First-principles data

Q: What does r²SCAN+rVV10 shifted to the HSE06 gap give for LiTlTcCl6 (P-31c, no. 163)?
A: The calculated absorption onset energy minus bandgap is 0.09 eV, the photon energy at which the direct absorption coefficient reaches 10 μm⁻¹ is 2.81 eV, the direct optical absorption coefficient α at λ = 589 nm is 0.00 per μm and the limiting efficiency of a 0.5-micrometre-thick solar cell based on the direct absorption spectrum is 8.8 %.

Q: What does r²SCAN+rVV10 give for Bi (Cmmm)?
A: The interband ε_2 at 0.5 eV is 106, the interband ε_2 at 0.75 eV is 88, the interband ε_2 at 1 eV is 39, the interband ε_2 at 1.25 eV is 17, the interband ε_2 at 1.5 eV is 9.1 and the interband ε_2 at 2 eV is 3.3.

Q: What does r²SCAN+rVV10 give for Ba2EuCl7 (P21/c)?
A: The number of electrons in occupied 5p states per Ba atom is 6.0, the band center ε_5p − E_VBM of occupied Ba states is -10.63 eV, the number of electrons in occupied 5d states per Eu atom is 1.7, the number of electrons in occupied 4f states per Eu atom is 6.3, the band center ε_4f − E_VBM of occupied Eu states is -1.14 eV and the number of electrons in occupied 3p states per Cl atom is 5.6.

Task: estimate the r2SCAN result for La2PdSi3 (Fmmm, no. 69).
Answer: main component V_zz of the EFG tensor at Pd 12.7 ×10²¹ V/m², asymmetry parameter of the electric field gradient at Pd 0.03, magnitude of the Pd quadrupole coupling constant 202 MHz and highest-frequency Pd NQR line 60.7 MHz

Task: estimate the r²SCAN+rVV10 result for KOsCl6 (R-3).
Answer: E_above_hull 10 meV/atom, crystal binding energy relative to isolated atoms 3.31 eV/atom, calculated density 3.68 g/cm³ and formation enthalpy with spin-orbit coupling -1.139 eV/atom

Q: What does r²SCAN+U give for Ba3Fe2TiO9 (P-3m1, no. 164)?
A: The μ_0M_s is 0.50 T and the spin polarisation at the Fermi level is 5 %.

Task: estimate the r²SCAN+U shifted to the HSE06 gap result for Ni2Fe3Nb(PO4)6 (R3, no. 146).
Answer: refractive index perpendicular to the c axis at 589 nm 1.85 and RI at 589 nm (along c) 1.86

Task: estimate the r2SCAN result for LaAg2Al5 (Immm, no. 71).
Answer: spectral reflectance R(λ) at 450 nm 62 %, spectral reflectance R(λ) at 550 nm 65 %, spectral reflectance R(λ) at 633 nm 61 % and spectral reflectance R(λ) at 650 nm 61 %

Q: What does r2SCAN give for Th2In (I4/mcm)?
A: The average atomic basin volume of thorium from Bader analysis is 31.9 Å^3 and the average atomic basin volume of indium from Bader analysis is 28.6 Å^3.

Task: estimate the r2SCAN result for Mg8Ni4B (Fd-3m, no. 227).
Answer: small-sphere absorption in water over the 400–700 nm range 14 μm²/μm³ and small-sphere absorption in water over the 700–1350 nm range 4.0 μm²/μm³

Q: What does r2SCAN give for LaRh5Ge2 (Immm, no. 71)?
A: The real permittivity ε′ at 633 nm is -3.0 and the ε″(633 nm) is 23.

Q: What does r²SCAN+rVV10 give for AuTeBr8 (P-1, no. 2)?
A: The E_above_hull is 2 meV/atom, the crystal binding energy relative to isolated atoms is 2.08 eV/atom, the calculated density is 4.92 g/cm³ and the formation enthalpy with spin-orbit coupling is -0.264 eV/atom.